DFT results

[PET-OMAD-S (machine-learned potential)] PbNi3SnS2 (R-3m), Ga substituting for Pb, 1 in 4: ΔE_sub = -0.35 eV
[revPBE] ordered Cd0.75Zn0.25Se (P-43m, #215), Au on the Zn site (Au_Zn), 1 in every 4 substituted (remark: doubtful: it includes the strain energy of another functional's geometry): ΔE_sub = 2.15 eV
[DFT (LDA)] Mo3VTe8 (Pm, #6), P on the Te site (P_Te) (site 4 of 8), 1 in every 16 substituted (remark: doubtful: it includes the strain energy of another functional's geometry): ΔE_sub = 0.34 eV
[DFT (LDA)] ZnHgCd2Te4 (P3m1, #156), Bi on the Te site (Bi_Te) (next to 3 Hg and 1 Zn), 1 in every 16 substituted (remark: doubtful: it includes the strain energy of another functional's geometry): ΔE_sub = 1.22 eV
[DFT-PBE] HfSiC2 (P3m1, #156), Al on the Si site (Al_Si) (site 3 of 3), 1 in every 9 substituted (remark: doubtful: it includes the strain energy of another functional's geometry): ΔE_sub = 0.99 eV
[DFT-r2SCAN] CoB (Pnma), Fe substituting for Co, 1 in 16 (remark: doubtful: it includes the strain energy of another functional's geometry): ΔE_sub = 0.53 eV
[PET-OMat-S+D3(BJ) (machine-learned potential)] ordered SnS0.5Se1.5 (P2/m, #10), Br on the S site (Br_S), 1 in every 4 substituted: ΔE_sub = -0.49 eV
[r2SCAN+SOC] Pb4SnSe5 (C2/m), In substituting for Pb (site 1 of 2), 1 in 12 (remark: doubtful: it includes the strain energy of another functional's geometry): ΔE_sub = 0.27 eV
[DFT-PBEsol] rutile TiO2 (P42/mnm), Ge substituting for Ti, 1 in 8: ΔE_sub = 4.29 eV
[DFT-PBE] CuZrSiAs (P4/nmm, #129), P on the As site (P_As), 1 in every 8 substituted (remark: doubtful: it includes the strain energy of another functional's geometry): ΔE_sub = -0.43 eV
[PET-MAD-S 1.6 (machine-learned potential)] Mo3TaS8 (P-6m2, #187), As on the S site (As_S) (site 1 of 4), 1 in every 24 substituted (remark: doubtful: it includes the strain energy of another functional's geometry): ΔE_sub = 2.29 eV
[DFT-PBE] NiCo2S4 (I41/amd), Si substituting for Co, 1 in 8: ΔE_sub = -0.20 eV
[PET-OMAD-S+D3(BJ) (machine-learned potential)] Mo2Se3Te (P3m1), As substituting for Se (site 2 of 3), under -1.5% of biaxial strain in the (0001) plane, 1 in 27: ΔE_sub = 1.01 eV
[AM05] ordered PbS0.2Se0.8 (C2/m, #12), Al on the Pb site (Al_Pb) (site 1 of 3), 1 in every 15 substituted (remark: doubtful: it includes the strain energy of another functional's geometry): ΔE_sub = 0.52 eV
[DFT-PBE] MoNbS2Se2 (P3m1, #156), Sb on the Mo site (Sb_Mo), 1 in every 4 substituted (remark: doubtful: it includes the strain energy of another functional's geometry): ΔE_sub = 4.39 eV
[DFT-PBEsol] ordered MoS1.5Se0.5 (P-1, #2), Fe on the Mo site (Fe_Mo) (next to 4 S and 2 Se), 1 in every 8 substituted (remark: doubtful: it includes the strain energy of another functional's geometry): ΔE_sub = 2.65 eV